DFT results

Q: What does DD-RSH-CAM give for interstitial Mg in GaAlSb2 (P-4m2) (an ordered alloy) (remark: the guest may have taken a host atom's site)?
A: The distance from the Mg atom to its nearest neighbour, Sb (charge 0) is 2.67 Å.